[r²SCAN] titanium disilicide in Cmcm, no. 63, suspended (110)-oriented film, 0.8 nm in thickness,, atomic layers: 14, termination: Si on both faces, as-cut spacing to next Si layer: 0.40 Å, temperature: 300 K, transport direction: [001], projection: atomic spheres: ballistic conductance projected onto layer 1 from the top (Si), normalised to the total = 5.3 %, ballistic conductance projected onto layer 2 from the top (Si), normalised to the total = 3.7 %, ballistic conductance projected onto layer 3 from the top (Si), normalised to the total = 4.7 %, ballistic conductance projected onto layer 4 from the top (Ti), normalised to the total = 20.1 %, ballistic conductance projected onto layer 5 from the top (Ti), normalised to the total = 13.8 %, ballistic conductance projected onto layer 6 from the top (Si), normalised to the total = 1.5 %
[HSE] N at the O site near the SiO2-on-GaN polar-face interfaces, interface 2 between GaN (N face, (000-1)) and amorphous SiO2, 6.0 Å into the SiO2, 2 Si nearest neighbours (remark: one site in one model; includes a wider rearrangement of the stack; not converged with the cell's size; this method missed its lab check; includes rebonding): ΔQ = (Σ mi ΔR_i²)^½ between charge states +2 and 0 = 15.7 amu^½ Å
[harmonic transition-state theory on optB88-vdW//rev-vdW-DF2] reaction Ti(N(CH3)2)3(Cp)* → Ti(cyclo[CCHCHCHCH])(N(CH3)2)3* + H* on N/Ti-terminated TiN(100) (remark: the same calculation in rev-vdW-DF2 missed its lab check on barriers): log10 of the forward rate constant in s⁻¹ at 200 °C = 4.7, log10 of the forward rate constant in s⁻¹ at 300 °C = 6.3, log10 of the forward rate constant in s⁻¹ at 400 °C = 7.5
[HSE] missing Si atom near the interface of SiO2 with Si(001) (model 3), 4.9 Å into Si from interface 1, 4-fold Si-coordinated site (remark: one site in one model; a nearby site is lower; a lower state of another sort isn't counted; this method missed its lab check): defect level (-1/-2) above EV of silicon = 0.82 eV, E_CBM(Si) − ε(-1/-2) = 0.31 eV, ε(-1/-2) − E_VBM, a-SiO2 = 4.23 eV, trap depth below the conduction band of amorphous SiO2, -1/-2 transition = 3.24 eV
[binary-encounter-Bethe (BEB) theory on G0W0 levels//ωB97X-D3(BJ)] gaseous W(OMe)2, name: dimethoxotungsten (remark: not checked against measurements; a ground state's spin is unsure): total ionisation cross section σ_ion for 50 eV electrons = 16.0 Å², total ionisation cross section σ_ion for 70 eV electrons = 16.6 Å², total ionisation cross section σ_ion for 100 eV electrons = 16.1 Å², total ionisation cross section σ_ion for 200 eV electrons = 12.8 Å², total ionisation cross section σ_ion for 500 eV electrons = 7.55 Å², total ionisation cross section σ_ion for 1000 eV electrons = 4.59 Å²
[HSE] monoclinic hafnium oxide in P21/c, no. 14, Zr replacing Hf adjacent to S replacing O, charge +1, spin 1/2, on the O site with 3 Hf at a mean 2.08 Å, about C1 symmetry, nucleus: O with 1 Zr at 2.06 Å and 2 Hf at 2.10 to 2.15 Å, 3.0 Å from the atom with the most spin (remark: this charge is never the stable one): site-projected net spin of p character (PAW sphere) = 0.018 electrons
[r²SCAN] ditungsten nitride in I41/amd, no. 141, suspended 0.78 nm diameter [110]-oriented nanowire, longitudinal transport at 300 K, one 24-atom W16N8 unit per period (remark: not checked against measurements; partly reconstructed from the ideal cut; magnetic here, unlike the bulk, perhaps spuriously; functionals differ widely on its moments; its moments gain little, and may vanish with more k-points): ballistic conductance = 1.46 G₀, ballistic conductance normalised to cross-sectional area = 0.237 ×10¹⁵ S/m², area-normalized ballistic conductance relative to bulk = 0.272, conductivity relative to bulk at the same constant relaxation time = 0.0954, majority-spin fraction of the ballistic conductance = 63 %
[r2SCAN on HSE06 geometries] alpha-quartz SiO2 in P3221, Al on Si's site next to Hf on Si's site, charge 0, spin 1/2, about C1 symmetry, nucleus: Al with 4 O at 1.68 to 1.79 Å, part of the defect, 1.79 Å from the atom with the most spin (remark: HSE06, which gave the structure, may spread the hole too far; the isotropic part lacks core polarization): isotropic hyperfine parameter a for ²⁷Al = -27.7 MHz, ²⁷Al anisotropic hyperfine constant b (A∥ = a + 2b) = 0.50 MHz
[PBEsol + Landauer transport] S at the (11-24)[1-100] symmetric tilt grain boundary in hcp Ru, interstitial, 3.1 solute atoms per nm² (remark: the same calculation in r2SCAN missed its lab check on pure metals' clean boundaries; may not be converged): ΔγGB (specific resistance change from the clean GB) = -0.118 fΩ m², area-specific resistance = 0.623 fΩ m², 1 − T̄ (T̄ = mean electron transmission probability) = 52.2 %, area-normalised Landauer conductance, G/A = 0.8372 ×10¹⁵ S/m²
[RPBE-D3//r2SCAN+rVV10] CH4 adsorbed on bare rutile GeO2(110), coverage 0.93 per nm², intact (remark: depends on the slab's thickness): Ead (negative values indicate attraction to the surface) = -0.23 eV
[TASK on r2SCAN geometries] wurtzite CdSe (P6₃mc) in which 2.78% of the Cd sites hold Ga, a dopant density of 4.9×10²⁰ cm⁻³, ordered neutral dopants, r2SCAN+rVV10 lattice parameters of the pristine host, spin-orbit coupling neglected (remark: not checked against measurements): height of the Fermi level above the conduction band bottom in the undoped crystal with the same free-electron density and a uniform neutralising background = 0.964 eV
[r2SCAN with HSE06 band edges] ordered Ga0.125Al0.875N in Cm, no. 8, Bi replacing Al, chemically ordered alloy, 4b position with a first shell of 4 N at a mean radius of 1.89 Å, each μ fixed at its elemental-phase value (remark: not checked against measurements): formation energy (EF = Eg/2) = 7.70 eV, stable charge state q at midgap EF = 0.00 e
[r2SCAN-D4//ωB97X-D3(BJ)] oxidative addition reaction Co(CH2CHCH2)(CO)2 + CH3CH2I → Co(CH2CHCH2)(C2H5)I(CO)2 in the gas phase (remark: the same calculation in ωB97M-V missed its lab check on transition metals' reaction enthalpies; the path may end in a higher isomer of the product): enthalpy of reaction at 298 K = -53.0 kJ/mol
[r²SCAN] amorphous form of InGaZnO4, O atom (bonded to 1 In, 1 Ga and 1 Zn; 3.53 Å from the defect) at an O vacancy with one H 2.7 Å away (charge -1; as H on metal; the missing O was bonded to 1 In and 3 Zn; the metals nearest to the vacant site are In at 1.4 Å, Zn at 2.2 Å, Zn at 2.4 Å, Zn at 3.0 Å and In at 3.2 Å) (remark: not checked against measurements; a learned potential made the glass; metals trap two of the electrons, and in HSE06 such forms are almost never as stable as charge +1; includes a lasting rearrangement of the glass; without the cell's charged background, about 0.2 eV higher per unit of positive charge; with the core hole its sign may differ): initial-state oxygen 1s core-electron binding energy minus its mean value in the film without defects = 0.03 eV, ΔEB(O 1s, initial state) with respect to the same site in the defect-free cell = 0.02 eV
[rev-vdW-DF2] elementary step HCOOH* → HCOO* + H* on EtCp-covered Rh(111) (1.9 EtCp nm⁻²), lateral cell area: 1.57 nm² (remark: not checked against measurements): ΔrE for separately adsorbed species = -0.74 eV
[rev-vdW-DF2] reaction AlF2I* → AlF2* + I* on Al-terminated D023-ZrAl3(110): r(Al···I) of the scissile bond in the transition structure = 2.90 Å, magnitude of the TS imaginary frequency with the slab atoms held fixed = 3 cm^-1, q_Bader(ads) at the TS = -1.17 e, change in forward activation energy on including zero-point energy = -0.01 eV
[r2SCAN+rVV10] N2 adsorbed on bare Pt(111), coverage 0.94 per nm², intact (remark: this method missed its lab check): Ead (negative values indicate attraction to the surface) = -0.38 eV
[HSE06 ΔSCF on r2SCAN+rVV10 geometries] p(2×2) asymmetric-dimer reconstruction of clean Si(100), C atom (bonded to 2 H, N and C; C-N 1.46 Å, C-C 1.53 Å; one of 2 alike) of intact adsorbed Zr(NEtMe)4, surface coverage 0.42 nm⁻² (remark: its lab check passed, but had no case like this; partly dissociated, with a bond stretched by over 18%): C 1s BE (vs. E_vac of the adsorbate-free surface, one-point calibration to experiment) = 290.59 eV
[r2SCAN+rVV10] bare Ta(110), reaction AlMe3 → AlMe2* + Me* (dissociative adsorption), 1.23 nm² cell (remark: this method missed its lab check on barriers; a barrierless path may exist; a lower path may exist): surface reaction barrier from the adsorbed reactant, E_act = 0.14 eV, ETS − E(separated reactants) = -2.00 eV, activation energy of the reverse reaction = 0.92 eV
[harmonic transition-state theory on optB88-vdW//rev-vdW-DF2] reaction IrCp(CO)2* → IrCp(CO)* + CO* on Ir(211) precovered with 5.5 H per nm², lateral cell area: 1.82 nm² (remark: the same calculation in rev-vdW-DF2 missed its lab check on clean surfaces' barriers; an adsorbate's ring lies on the surface, and has nearly left its metal; may be too fast, as any rise to the separated fragments isn't counted): log10 of the forward rate constant in s⁻¹ at 200 °C = 12.6, log10 of the forward rate constant in s⁻¹ at 300 °C = 12.7, log10 of the forward rate constant in s⁻¹ at 400 °C = 12.8
[r2SCAN+rVV10] amorphous TiSi2O6 network, reaction Ti-O + NH3 → Ti-NH2 + H-O of one molecule with one Ti-O bond, at the bond with the most stable TS found (remark: barely checked against measurements; a learned potential made the glass; probably about 0.2 eV too low, to judge by coupled cluster on molecules; the search is unsure in glasses with a metal; a higher saddle may lie on the way): barrier to reaction from the molecule's energetically most favourable state beside the bond = 1.03 eV
[r²SCAN] Sb-doped Si3Ge (P-4m2, 1.56% of Ge sites substituted, 1.9×10²⁰ cm⁻³), non-SOC calculation, ordered alloy host at its undoped r2SCAN lattice constants, periodic neutral impurity array (remark: not checked against measurements): dopant-induced VB edge shift (host-core reference) = -0.010 eV, Bloch spectral weight of the VB edge = 99 %, Sb character at the top of the valence band = 0.5 %, doping-induced conduction band edge shift (aligned at the host cores) = -0.038 eV, conduction-band-edge spectral weight after doping = 99 %, proportion of the CBM wavefunction residing on Sb = 2.0 %
[RPBE//rev-vdW-DF2] reaction NiCp(NO)* → Ni(NO)* + (Cp)* on Al/Ni-terminated NiAl(110) precovered with 12.8 Al per nm², lateral cell area: 0.94 nm² (remark: the surface itself rearranges; the clean surface was searched harder than the layer; it binds differently on the clean surface; the top lies below the separated reactants or products): ΔΔE_TS (covered − clean, each vs. gas phase) = -3.21 eV
[r²SCAN] zinc-blende GaAs in F-43m, Be on Ga's site next to a vacancy of As, charge +2, atom: Ga with 3 As at 2.39 to 2.40 Å, 3.0 Å from the defect: QTAIM atomic charge of Ga in the ground state = 0.61 e, defect-induced change in the Bader charge on gallium = -0.06 e